Calculated properties

[ωB97X-D3(BJ)] gaseous Fe(iPr-amd)⁺, quintet, cation of: (N,N'-diisopropylacetamidinato)iron: distance from the iron centre to a ligand nitrogen atom = 1.917 angstrom, nitrogen–iron–nitrogen angle = 71 degrees